Simulation summary

PBEsol+D3(BJ) predicts that La3LuO6 (Cm) (remark: doubtful: it includes the strain energy of another functional's geometry) has an energy of mixing from Lu2O3 and La2O3 in the P-3m1 structure of 33.43 meV/atom. r²SCAN-L gives LaLuO3 (C2/m) (remark: doubtful: it includes the strain energy of another functional's geometry) an energy of mixing from Lu2O3 and La2O3 in the P-3m1 structure of 41.02 meV/atom.